Calculated properties

[RPBE+D3] zincblende zinc(II) selenide, -0.8% uniaxial strain along [001]: strain-induced change in total energy = 0.194 meV per atom, uniaxial normal stress (compression negative) = -0.322 GPa
[modified Tersoff (force field)] hexagonal diamond silicon [P6_3/mmc], +1.5% biaxial strain in the (10-10) plane: strain-induced change in total energy = 6.004 meV per atom, average in-plane stress (σ_xx + σ_yy)/2 (tensile > 0) = 3.114 GPa
[DFT (r2SCAN)] rhombohedral NaNCO [R3m], +2% biaxial strain in the (11-20) plane: strain-induced change in total energy = 2.491 meV per atom, average in-plane stress (σ_xx + σ_yy)/2 (tensile > 0) = 1.538 GPa
[DFT (LDA)] trigonal ScAlN2 [P3m1], +1.2% biaxial strain in the (0001) plane: strain-induced change in total energy = 1.495 meV per atom, average in-plane stress (σ_xx + σ_yy)/2 (tensile > 0) = 1.516 GPa
[SevenNet-l3i5 (machine-learned potential)] α-titanium, -2.4% biaxial strain in the (0001) plane: strain-induced change in total energy = 5.132 meV per atom, average in-plane stress (σ_xx + σ_yy)/2 (tensile > 0) = -1.948 GPa
[DFT (PBEsol)] tetragonal GaBAs2 [P-4m2], -1% biaxial strain in the (001) plane: strain-induced change in total energy = 2.171 meV per atom, average in-plane stress (σ_xx + σ_yy)/2 (tensile > 0) = -1.847 GPa
[PET-MAD-S 1.6 (machine-learned potential)] hexagonal KZnSb [P-6m2], +1.5% biaxial strain in the (0001) plane: strain-induced change in total energy = 4.523 meV per atom, average in-plane stress (σ_xx + σ_yy)/2 (tensile > 0) = 1.497 GPa
[vdW-DF-cx] fluorite-type strontium fluoride, -0.75% biaxial strain in the (110) plane: strain-induced change in total energy = 0.698 meV per atom, average in-plane stress (σ_xx + σ_yy)/2 (tensile > 0) = -0.974 GPa